DFT results

compound, symmetry, case, method, remark, result
amorphous InGaZnO_x (In/Ga/Zn molar ratio 1/4/1), -, "O atom (bonded to 2 Ga and 1 Zn; 2.45 Å from the defect) at an O vacancy (charge 0; the missing O was bonded to 3 Ga; nearest metals Ga at 1.4 Å, Ga at 1.6 Å, Ga at 2.1 Å, Ga at 2.8 Å and Ga at 3.4 Å)", HSE06 on r²SCAN geometries, such values missed their lab check; a learned potential made the glass, ¹⁷O C_Q 5.22 MHz
dissociation of adsorbed SiHCl2 into SiCl2* and H* on Si-terminated t-WSi2(112) (tetragonal), -, -, rev-vdW-DF2, not checked against measurements, ΔE of reaction with adsorbates at infinite separation -0.33 eV
C, Fd-3m, "Cu_C defect, -2 charge state, S = 1/2, symmetry close to Cs", DD-PBE0 on HSE06 geometries, -, total spin population on the C atoms 0.62 electrons; total spin population on the Cu atoms 0.38 electrons
amorphous HfO2 with 6.7 OH per nm², -, "reaction OH* + iPrOH → OiPr* + H2O (iPrOH = isopropanol), 1.19 nm² cell, gas at 10 Pa", transition-state theory on rev-vdW-DF2//r²SCAN+rVV10, not checked against measurements; one patch of a glass that a learned potential made, "Arrhenius desorption energy E_des of the gaseous product, T = 250 °C 0.76 eV; log10 of the first-order rate constant for desorption of the gaseous product in s⁻¹ at 250 °C 8.8"
gas-phase reaction SnMe3(GeH3) → SnMe3 + GeH3, -, -, r²SCAN-D4//PBE0-D3(BJ), -, bond dissociation energy at 298 K (as an enthalpy) 254.9 kJ/mol
reaction Rh(acac)3* + H* → Rh(acac)2* + Hacac* on Rh(111) precovered with 7.6 H per nm², -, "1.57 nm² cell, Hacac: acetylacetone (enol), acac: acetylacetonate", r²SCAN+rVV10//rev-vdW-DF2, "the same calculation in rev-vdW-DF2 missed its lab check on clean surfaces' barriers; the barrier may be too high, as the path starts above the reactants' lowest state; the energy of spin polarization is rev-vdW-DF2's; DFT didn't follow the whole path; the slab's lower magnetic state isn't used; the clean surface's cell may differ in width; the clean surface's value is doubtful", "transition-state destabilization relative to the clean surface, both energies referenced to the gas (positive = less stable) 0.98 eV"
a shorted capacitor of tetragonal (P4mm) BaTiO3 (001) between Pd(001) electrodes, -, "17 cation planes thick, ending in TiO2, fcc Pd strained to fit the film, abrupt single-domain model", LDA on r²SCAN+rVV10 geometries, "the same calculation in HSE06 missed its lab check; carriers spilled into the film in r2SCAN+rVV10, so barriers and fields reflect a pinned band edge, not the interface", n-type SBH (polarization away from the interface) 0.27 eV; electron Schottky barrier height with polarization pointing toward the interface -0.26 eV; hole barrier Φ_h at the interface with negative bound polarization charge 1.49 eV; p-type SBH (polarization into the interface) 2.02 eV
ZrSiO4, I41/amd, "Na_i diffusion, path: the lowest for long-range travel along one line, charge +1", DFT-r2SCAN, not checked against measurements, "lowest principal component of the activation elastic dipole tensor, transition state minus the orientation average of the ground state (positive if the crystal expands) -1.4 eV; middle eigenvalue of ΔP = P_saddle − ⟨P_ground state⟩, with ⟨ ⟩ the average over orientations (positive for lattice expansion) 1.1 eV; largest principal value of the saddle-point elastic dipole tensor relative to the orientationally averaged ground-state dipole tensor (positive for lattice expansion) 2.0 eV"
sapphire (Al2O3), -, "Fe_i defect, q = +2, n_def = 1 × 10²⁰ cm⁻³, no scattering by free carriers", HSE06 (partly with r²SCAN force constants) + T-matrix and Boltzmann transport, the same calculation in r2SCAN missed its lab check on dopants that give free carriers; the defect's scattering is probably a little low, ⟨τ_ph-def⁻¹⟩ at 2 THz 1.1 ns⁻¹; ⟨τ_ph-def⁻¹⟩ at 3 THz 6.0 ns⁻¹; ⟨τ_ph-def⁻¹⟩ at 4 THz 21 ns⁻¹; ⟨τ_ph-def⁻¹⟩ at 6 THz 160 ns⁻¹; ⟨τ_ph-def⁻¹⟩ at 8 THz 190 ns⁻¹; ⟨τ_ph-def⁻¹⟩ at 12 THz 190 ns⁻¹
an adlayer of atomic P on Al-terminated θ-CuAl2(001), -, 1.46 nm² cell, r²SCAN+rVV10//rev-vdW-DF2, not checked against measurements; the surface itself rearranges, "mean formation energy per adsorbate at 5.5 per nm², against PH3(g) and H2(g) -1.58 eV; mean formation energy per adsorbate at 6.2 per nm², against PH3(g) and H2(g) -1.44 eV; mean formation energy per adsorbate at 6.8 per nm², against PH3(g) and H2(g) -1.31 eV; mean formation energy per adsorbate at 8.2 per nm², against PH3(g) and H2(g) -1.07 eV"
bare (0001) face of ruthenium, -, "reaction NiCp2 → C10H9Ni* + H* (by C-H scission; NiCp2 = bis(cyclopentadienyl)nickel), surface cell area 1.01 nm²", rev-vdW-DF2//r²SCAN+rVV10, r2SCAN+rVV10 missed its lab check on barriers; crowded by its periodic images, E_TS relative to the separated reactants -3.64 eV
gaseous C2H⁻, -, "singlet, anion of: ethynyl radical", ωB97X-D3(BJ), -, "ω_harm (mode 1 of 4, numbered by increasing wavenumber) 575 1/cm; ω_harm (mode 2 of 4, numbered by increasing wavenumber) 575 1/cm; ω_harm (mode 3 of 4, numbered by increasing wavenumber) 1934 1/cm; ω_harm (mode 4 of 4, numbered by increasing wavenumber) 3394 1/cm"